Mn substituting for Cu at the Σ5 (310)[001] symmetric tilt grain boundary in θ-CuAl2, GB solute coverage = 2.2 atoms nm⁻² by DFT-LDA (remark: may include another fault beside the boundary; the solute's site lies off the boundary plane; the functionals differ on the solute's moment) => local magnetic moment on the Mn solute 0.96 μ_B